compound, system, theory, remark, Φn (P pointing away from the interface) [eV], electron barrier Φe at the interface with positive bound polarization charge [eV], φBp at the interface where P points from the electrode into the film [eV], hole Schottky barrier height with polarization pointing toward the interface [eV]
orthorhombic (Pca2_1) Hf0.5Zr0.5O2(001) ferroelectric capacitor with Ti-terminated TiN(111) electrodes at zero bias, "8 cation planes thick, ordered alloy, rock-salt TiN strained to fit the film, abrupt single-domain model, polarization counted from cubic fluorite, with W in place of all the outermost cations and 1 O added for each outermost cation at its top interface, polarized toward the top interface", spin-polarized r2SCAN+rVV10 on geometries relaxed without spin, the same calculation in HSE06 missed its lab check; sensitive to spin, 1.09, 2.35, 3.58, 2.31